Simulation summary

oxygen adatom on CH-precovered iridium (111) (5.8 × 10¹⁴ CH per cm²), slab area 1.03 × 10⁻¹⁴ cm² per cell by optB88-vdW//rev-vdW-DF2 (remark: the same calculation in rev-vdW-DF2 missed its lab check on clean surfaces) => formation energy relative to H2O(g) and H2(g) 0.92 eV, ΔΔE_ads vs. clean surface (positive = weaker binding) 0.52 eV
amorphous oxide with a metal composition of In:Ga:Zn = 2:3:1, O atom (bonded to 1 In, 1 Ga and 1 Zn; to 1 In, 2 Ga and 1 Zn without the defect; 3.30 Å from the defect) at an O vacancy (charge +2; the missing O was bonded to 2 Ga and 1 Zn; nearest metals Zn at 1.6 Å, Ga at 2.4 Å, Ga at 2.7 Å, Zn at 3.5 Å and Ga at 3.5 Å) by LAK on r2SCAN geometries (remark: such values missed their lab check; a learned potential made the glass; the sign means little, as η is near 1) => electric quadrupole coupling constant C_Q of the O-17 nucleus 1.41 MHz
cation-anion co-doped Hf0.5Zr0.5O2 (Al on 12.5% of metal sites, F on 6.25% of anion sites) in the antipolar orthorhombic Pbca phase, fully relaxed Hf14Zr14Al4O60F4 supercell, one special quasi-random structure by r²SCAN (remark: not checked against measurements) => shortest lattice parameter of the pseudocubic cell 5.012 Å, middle pseudocubic lattice parameter 5.064 Å, longest pseudocubic lattice constant 5.218 Å
interstitial O2 in amorphous InGaZnO_x (In:Ga:Zn = 5:1:3), at a void-edge site hosting molecular O2 (S = 1) at q = 0, one O coordinated to In at 2.59 Å and the other to no metal by r²SCAN (remark: a learned potential made the glass; not checked against measurements, and a related check on crystals missed; one site in one model; in a larger cell the conduction band may take its electrons) => effective U of the defect 0.61 eV